First-principles data

We ran HSE on Eu₂GdSbO₆ [I4/m, No. 87] and found that its theoretical band gap is 2.42 eV.

We ran r²SCAN on HfCoAl5 [P4/mmm] and found that its theoretical band gap is 0.00 eV.

We ran HSE on K₃TlMn₂Br₉ [P3̄m1, No. 164] and found that its theoretical band gap is 0.00 eV.

We ran r²SCAN on BaAg2Al2 [P4/nmm] and found that its theoretical band gap is 0.00 eV.